tetragonal Ti4NbCN4 (#139), neutral Ti-on-Nb antisite defect (Ti(Nb)), 50-atom simulation cell by r2SCAN+SOC -> near-Fermi-level density of states (DOS, window half-width ≈ 0.4 eV) 0.409 states/eV per atom